{"compound": "Ca3Hg2AsP3", "space_group": "Cm", "method": "GGA-PBEsol", "density of states within about 0.4 eV of the Fermi level [states/eV per atom]": 0.112, "energy of mixing from Ca3Hg2As4 and Ca3Hg2P4 in the C2/m structure [meV/atom]": 9.412}